Computed values

ωB97M-V//ωB97X-D3(BJ) gives the formation of the RhCl⁺/NH2⁻ ion pair in electron collisions with free RhCl(NH2) molecules (remark: not checked against measurements; a ground state's spin is unsure) an Eth (thermochemical, 0 K) of 10.72 eV. r2SCAN+rVV10//rev-vdW-DF2 gives the reaction CH2NC* → CH2* + CN* on Al/Ir-terminated IrAl(110) (remark: the same calculation in rev-vdW-DF2 missed its lab check) a reaction barrier measured from the adsorbed reactant of 0.44 eV. r2SCAN ΔSCF on r2SCAN+rVV10 geometries predicts that an F atom (bonded to Si, and to Mg of the surface; one of 4 alike) of intact adsorbed SiF4 on bare MgO(100) (coverage 0.71 per nm²) (remark: its lab check passed, but had no case like this) has a BE(F 1s) relative to E_vac of the surface prior to adsorption (single-line experimental calibration) of 691.23 eV. PBE0-D3(BJ)//ωB97X-D3(BJ) predicts that the gas-phase dissociative electron attachment e⁻ + InEt(hmds) → InEt⁻ + hmds (hmds: bis(trimethylsilyl)amido) (remark: not checked against measurements) has an Eth (thermochemical, 0 K) of 1.79 eV. rev-vdW-DF2 predicts that HCOO* on Ru(0001) at an EtCp precoverage of 1.9 nm⁻² (1.59 nm² surface supercell) (remark: this method missed its lab check on clean surfaces) has a reaction energy to form it from the gases H2O, CH4 and H2 of 0.51 eV. r2SCAN+rVV10 predicts that the reaction Et2S → C4H9S* + H* (by C-H scission; Et2S = diethyl sulfide) on clean (110) facet of W (1.13 nm² surface unit cell) has a q_Bader of the reacting W atom at the transition state of 0.26 e, a q_Bader of the reacting C atom at the transition state of -0.21 e and a q_Bader of the reacting H atom at the transition state of -0.16 e. binary-encounter-Bethe (BEB) theory on Hartree-Fock orbitals with an ωB97M-V threshold predicts that gaseous GeCl4(NH3) (name: amminetetrachlorogermanium) (remark: not checked against measurements) has a peak total electron-impact ionisation cross-section of 18.0 Å² and an electron energy E_max at peak ionization cross section of 71 eV. HSE06 on r2SCAN+rVV10 geometries predicts that sphalerite-type AlN with B occupying 20.8% of the cation sublattice (fully relaxed, single Al38B10N48 SQS) (remark: not checked against measurements) has a VBM position with the wurtzite VBM as zero, anion-aligned of 0.14 eV and a conduction-band offset relative to the wurtzite phase, aligned at the anions of -1.58 eV. scalar-relativistic r2SCAN gives the Cs + Tl system (two neutral atoms in free space) (lowest-energy electronic solution found) an energy gap between the two lowest electronic configurations found at 1.1 Å of 0.97 eV, an energy gap between the two lowest electronic configurations found at 1.8 Å of 0.98 eV, an energy gap between the two lowest electronic configurations found at 2 Å of 0.94 eV, an energy gap between the two lowest electronic configurations found at 2.2 Å of 0.91 eV, an energy gap between the two lowest electronic configurations found at 2.4 Å of 0.88 eV and an energy gap between the two lowest electronic configurations found at 2.6 Å of 0.85 eV. optB88-vdW//rev-vdW-DF2 predicts that the ligand-loss step on Al/Rh-terminated RhAl(110) (Rh(CH3C(CH2)CH3)Cl2* → RhCl2* + CH3C(CH2)CH3*) (remark: this method puts whole depositions too far uphill) has a surface reaction energy ΔE, each adsorbate in its own cell of -0.15 eV. ωB97X-D3(BJ) predicts that the gas-phase ligand exchange Ni(CH2CHCH2)Cp + Al(CH3)3 → Ni(CH3)Cp + Al(CH2CHCH2)(CH3)2 has a r(Ni–C) for the bond formed in the first product of 1.95 angstrom, a Ni-C Mayer BO (bond formed, product 1) of 1.05, a partial atomic charge (Hirshfeld) on Ni in product 1 of 0.28 e, a r_Al–C (new bond in product 2) of 2.00 angstrom, an Al–C Mayer bond order in the second product (new bond) of 1.48 and a Hirshfeld partial charge q(Al) in the second product of 0.49 e. transition-state theory on rev-vdW-DF2//r2SCAN+rVV10 predicts that the reaction [C5H9O2]* + MoO2Cl2 → Cl* + [C5H9O2]MoO2Cl at a full inhibitor layer of pivalic acid (bound by tBuCOOH + NH2* → C5H9O2* + NH3; 3.4 per nm²) on NH2/NH-terminated amorphous Si3N4 (4.3 NH2/nm², 4.3 NH/nm²) (supercell area 1.16 nm², p_gas = 10 Pa) (remark: not checked against measurements; a higher saddle may lie on the way; an unconfirmed saddle; its edge-sharing tetrahedra may be unusually reactive; one patch of a glass that a learned potential made; the by-product is still bonded; the slab has a lower form; with estimated vibrations) has a common logarithm of the rate coefficient for the reverse process (per second) at 400 °C of 6.6. CCSD(T)//ωB97X-D3(BJ) gives MgCl → Mg + Cl (gas phase) (remark: not checked against measurements) a bond dissociation energy D_0 of 3.20 eV. LAK on r2SCAN geometries gives a Ga atom (neighbours O at 1.82, 1.85, 1.89 and 1.96 Å; nearest metal Zn at 2.87 Å; 1.78 Å from the defect) at an O vacancy (charge +1; the missing O was bonded to 3 Ga; nearest metals Ga at 1.6 Å, Ga at 1.8 Å, Ga at 1.9 Å, Ga at 3.3 Å and Zn at 3.5 Å) in amorphous Ga-Zn oxide (Ga:Zn = 2:1) (remark: not checked against measurements; a learned potential made the glass; it may ionize in a larger cell; the isotropic part lacks core polarization; this form is never the stable one in HSE06) a Ga-69 isotropic HFCC of 138 MHz, a principal value of A(⁶⁹Ga) with the smallest magnitude of 134 MHz, a ⁶⁹Ga hyperfine principal value (intermediate in magnitude) of 135 MHz and a ⁶⁹Ga hyperfine principal value (largest in magnitude) of 145 MHz. r2SCAN+rVV10 predicts that the reaction Et2S → C2H5S* + C2H5* (Et2S = diethyl sulfide) on bare Cu(111) (0.88 nm² cell) (remark: a structure isn't fully relaxed) has a q_Bader of the reacting Cu atom at the transition state of 0.19 e, a q_Bader of the reacting S atom at the transition state of -0.37 e and a q_Bader of the reacting C atom at the transition state of -0.12 e. PW6B95-D3(BJ)//ωB97X-D3(BJ) gives the gas-phase oxidative addition Rh(Me-amd)(CO) + H2O → RhH(Me-amd)(OH)(CO) (Me-amd: N,N'-dimethylacetamidinate) (remark: the same calculation in ωB97M-V missed its lab check on activation energies) an enthalpy of the singlet transition state relative to the separated reactants at 298 K of 23.2 kJ mol⁻¹.